DFT results

## orthorhombic DyMg7 in Pmmn
DFT-PBE results
shear modulus μ: 16 GPa
E: 42 GPa

## elpasolite Cs2NaCeF6
r2SCAN+U results
shear modulus μ: 18 GPa
E: 47 GPa